Computed values

Nb3Al2C in P4132, rhenium dopant on a niobium site (Re_{Nb}), substituted fraction x = 1/12 by AM05 (remark: doubtful: it includes the strain energy of another functional's geometry) => ΔE_sub 0.98 eV
AgGa6 in P4/mmm, Sn substituting for Ga (12-fold site), 1 in 24 by DFT-LDA => ΔE_sub 0.33 eV
SiO2 in I-42d, Cd substituting for Si, 1 in 16 by r2SCAN meta-GGA => ΔE_sub 11.23 eV
CaMgSc4O8 in R3m, zirconium dopant on a scandium site (Zr_{Sc}) (4-fold site), substituted fraction x = 1/16 by SevenNet-0 (machine-learned potential) => ΔE_sub 0.67 eV
CuMn2S4 in I41/amd, zinc dopant on a manganese site (Zn_{Mn}), substituted fraction x = 1/8 by r2SCAN meta-GGA => ΔE_sub 1.13 eV
Ni5Cu3In4 in P2/m, germanium dopant on an indium site (Ge_{In}) (next to 3 Cu and 7 Ni), substituted fraction x = 1/8 by GGA-PBEsol => ΔE_sub -0.84 eV
Ga5AlNP5 in Pm, cadmium dopant on a gallium site (Cd_{Ga}) (site 4 of 5), substituted fraction x = 1/10 by GGA-PBEsol => ΔE_sub 1.53 eV
Zr3MoRu2Si3 in Cm, niobium dopant on a zirconium site (Nb_{Zr}) (site 1 of 2), substituted fraction x = 1/9 by GGA-PBEsol => ΔE_sub 0.66 eV
YZnSn in P63/mmc, bismuth dopant on a tin site (Bi_{Sn}), substituted fraction x = 1/12 by PET-OMAD-S (machine-learned potential) => ΔE_sub 0.48 eV
HfSe3 in P21/m, magnesium dopant on a hafnium site (Mg_{Hf}), substituted fraction x = 1/8 by optB88-vdW (remark: doubtful: it includes the strain energy of another functional's geometry) => ΔE_sub 3.20 eV
Nb3WC4 in R-3m, Mo substituting for W, 1 in 4 by BEEF-vdW => ΔE_sub -0.20 eV
Ti2Ag in I4/mmm, Al substituting for Ti, 1 in 18 by DFT-LDA (remark: doubtful: it includes the strain energy of another functional's geometry) => ΔE_sub -0.59 eV
MoP in P3m1, lutetium dopant on a molybdenum site (Lu_{Mo}), substituted fraction x = 1/18 by HSE06 hybrid DFT => ΔE_sub 0.27 eV
YRu2Ga2C in P4/mmm, copper dopant on a ruthenium site (Cu_{Ru}), substituted fraction x = 1/8 by PET-OMat-S (machine-learned potential) => ΔE_sub 1.47 eV
La2O3 in R-3, Y substituting for La (site 2 of 3), 1 in 12 by r2SCAN meta-GGA => ΔE_sub -0.38 eV
ordered CdS0.5Se0.5 in Pm, indium dopant on a cadmium site (In_{Cd}) (site 1 of 6), substituted fraction x = 1/12 by DFT-LDA (remark: doubtful: it includes the strain energy of another functional's geometry) => ΔE_sub 0.67 eV
ZnTe in P6422, iron dopant on a zinc site (Fe_{Zn}), substituted fraction x = 1/12 by SevenNet-0 (machine-learned potential) => ΔE_sub 1.32 eV
Hf5Si3 in P63/mcm, Bi substituting for Si, 1 in 12 by PET-OMat-S (machine-learned potential) => ΔE_sub 2.25 eV
Cu3AsS4 in I-42m, aluminum dopant on a copper site (Al_{Cu}) (site 1 of 2), substituted fraction x = 1/12 by HSE06 hybrid DFT => ΔE_sub -0.61 eV
Ta3Pd in Pm-3n, Zn substituting for Pd, 1 in 8 by r2SCAN meta-GGA => ΔE_sub 0.69 eV
Hf5Co2Pt in Fmmm, palladium dopant on a platinum site (Pd_{Pt}), substituted fraction x = 1/4 by BEEF-vdW (remark: doubtful: it includes the strain energy of another functional's geometry) => ΔE_sub 1.07 eV
RbAgO2 in Pmmm, fluorine dopant on an oxygen site (F_{O}), substituted fraction x = 1/16 by GGA-PBEsol => ΔE_sub -1.31 eV
4H-NbSe2 in P-6m2, Ag substituting for Nb (site 3 of 3), 1 in 12 by r²SCAN+D3(BJ) => ΔE_sub 4.01 eV
PuRh3 in Pm-3m, tin dopant on a rhodium site (Sn_{Rh}), substituted fraction x = 1/24 by r2SCAN meta-GGA (remark: doubtful: the cells may be in different spin or electronic states, so their differences needn't come from the stated change) => ΔE_sub -18.50 eV